MS-PBEl predicts that Ag2NaCsSe2 [P-3m1, no. 164] (remark: doubtful: the gap is so narrow that the bands may be inverted) has a hole mass (harmonic mean over directions) of 0.106 m_e.